Relaxed structures from a DFT study of CHNH adsorbed on Al-terminated NiAl(100)

They can include metastable forms and reference structures, such as a clean host or a free molecule. Learned potentials proposed many of the starting structures, and made any amorphous part.

A slab (Al48CH2NNi36), relaxed in rev-vdW-DF2 with the first 48 atoms held:
88
Lattice="10.3862 0 0 -3.9947 9.5872 0 0 0 25" pbc="T T F"
Al 1.997 0.4 6
Al 5.992 1.198 6
Al -0.399 1.997 6
Al 3.595 2.796 6
Al 7.59 3.595 6
Al 1.198 4.394 6
Al 5.193 5.193 6
Al -1.198 5.992 6
Al 2.796 6.791 6
Al 6.791 7.59 6
Al 0.399 8.389 6
Al 4.394 9.188 6
Ni 0 0 7.44
Ni 3.995 0.799 7.44
Ni 7.989 1.598 7.44
Ni 1.598 2.397 7.44
Ni 5.593 3.196 7.44
Ni -0.799 3.995 7.44
Ni 3.196 4.794 7.44
Ni 7.19 5.593 7.44
Ni 0.799 6.392 7.44
Ni 4.794 7.19 7.44
Ni -1.598 7.989 7.44
Ni 2.397 8.788 7.44
Al 1.997 0.4 8.881
Al 5.992 1.198 8.881
Al -0.399 1.997 8.881
Al 3.595 2.796 8.881
Al 7.59 3.595 8.881
Al 1.198 4.394 8.881
Al 5.193 5.193 8.881
Al -1.198 5.992 8.881
Al 2.796 6.791 8.881
Al 6.791 7.59 8.881
Al 0.399 8.389 8.881
Al 4.394 9.188 8.881
Ni 0 0 10.321
Ni 3.995 0.799 10.321
Ni 7.989 1.598 10.321
Ni 1.598 2.397 10.321
Ni 5.593 3.196 10.321
Ni -0.799 3.995 10.321
Ni 3.196 4.794 10.321
Ni 7.19 5.593 10.321
Ni 0.799 6.392 10.321
Ni 4.794 7.19 10.321
Ni -1.598 7.989 10.321
Ni 2.397 8.788 10.321
Al 2.019 0.368 11.752
Al 5.991 1.2 11.809
Al -0.437 2.005 11.752
Al 3.633 2.793 11.77
Al 7.592 3.592 11.812
Al 1.181 4.428 11.77
Al 5.208 5.176 11.758
Al -1.196 5.992 11.809
Al 2.774 6.798 11.759
Al 6.81 7.581 11.759
Al 0.396 8.389 11.812
Al 4.378 9.202 11.759
Ni 1.592 2.388 12.982
Ni 4.793 7.19 13.137
Ni 0.003 0.004 13.163
Ni 3.197 4.796 13.166
Ni 8.008 1.587 13.337
Ni 7.154 5.612 13.26
Ni -1.616 8.002 13.337
Ni 2.428 8.762 13.261
Ni 3.939 0.847 13.354
Ni 5.582 3.197 13.35
Ni -0.732 3.962 13.354
Ni 0.804 6.38 13.352
Al 1.929 0.457 14.625
Al 5.997 1.168 14.644
Al -0.321 1.957 14.626
Al 7.603 3.618 14.644
Al 5.146 5.234 14.612
Al -1.23 5.984 14.643
Al 2.853 6.763 14.612
Al 6.731 7.617 14.619
Al 0.416 8.409 14.644
Al 4.442 9.144 14.619
Al 3.537 2.85 14.692
Al 1.273 4.359 14.694
N 1.137 1.704 15.957
C 1.986 2.974 16.02
H 0.91 1.36 16.898
H 2.18 3.258 17.066

A slab (Al48CH2NNi36), relaxed in rev-vdW-DF2 with the first 48 atoms held:
88
Lattice="10.3862 0 0 -3.9947 9.5872 0 0 0 25" pbc="T T F"
Al 1.997 0.4 6
Al 5.992 1.198 6
Al -0.399 1.997 6
Al 3.595 2.796 6
Al 7.59 3.595 6
Al 1.198 4.394 6
Al 5.193 5.193 6
Al -1.198 5.992 6
Al 2.796 6.791 6
Al 6.791 7.59 6
Al 0.399 8.389 6
Al 4.394 9.188 6
Ni 0 0 7.44
Ni 3.995 0.799 7.44
Ni 7.989 1.598 7.44
Ni 1.598 2.397 7.44
Ni 5.593 3.196 7.44
Ni -0.799 3.995 7.44
Ni 3.196 4.794 7.44
Ni 7.19 5.593 7.44
Ni 0.799 6.392 7.44
Ni 4.794 7.19 7.44
Ni -1.598 7.989 7.44
Ni 2.397 8.788 7.44
Al 1.997 0.4 8.881
Al 5.992 1.198 8.881
Al -0.399 1.997 8.881
Al 3.595 2.796 8.881
Al 7.59 3.595 8.881
Al 1.198 4.394 8.881
Al 5.193 5.193 8.881
Al -1.198 5.992 8.881
Al 2.796 6.791 8.881
Al 6.791 7.59 8.881
Al 0.399 8.389 8.881
Al 4.394 9.188 8.881
Ni 0 0 10.321
Ni 3.995 0.799 10.321
Ni 7.989 1.598 10.321
Ni 1.598 2.397 10.321
Ni 5.593 3.196 10.321
Ni -0.799 3.995 10.321
Ni 3.196 4.794 10.321
Ni 7.19 5.593 10.321
Ni 0.799 6.392 10.321
Ni 4.794 7.19 10.321
Ni -1.598 7.989 10.321
Ni 2.397 8.788 10.321
Al -0.382 1.986 11.745
Al 7.58 3.602 11.741
Al 1.998 0.399 11.796
Al 5.982 1.191 11.765
Al 3.594 2.793 11.79
Al 1.208 4.402 11.768
Al 5.191 5.194 11.783
Al -1.195 6.004 11.765
Al 2.809 6.782 11.773
Al 6.793 7.592 11.79
Al 0.379 8.402 11.767
Al 4.391 9.175 11.768
Ni 8.011 1.619 13.161
Ni 5.614 3.18 13.228
Ni -0.81 3.966 13.162
Ni 7.214 5.579 13.228
Ni 0.824 6.441 13.219
Ni 2.36 8.746 13.219
Ni 10.35 0.004 13.252
Ni 4.003 0.783 13.337
Ni 1.58 2.429 13.252
Ni 3.192 4.811 13.315
Ni 4.776 7.187 13.315
Ni -1.58 7.988 13.337
Al 1.951 0.431 14.631
Al 6.054 1.196 14.587
Al -0.419 2.01 14.611
Al 3.602 2.802 14.629
Al 7.611 3.581 14.606
Al 1.146 4.422 14.607
Al 5.24 5.162 14.625
Al -1.173 5.935 14.587
Al 6.788 7.582 14.629
Al 4.348 9.226 14.607
Al 2.819 6.776 14.71
Al 0.393 8.393 14.69
C 2.1 7.255 16.527
N 1.004 7.986 16.489
H 0.578 8.27 17.378
H 2.49 6.995 17.524
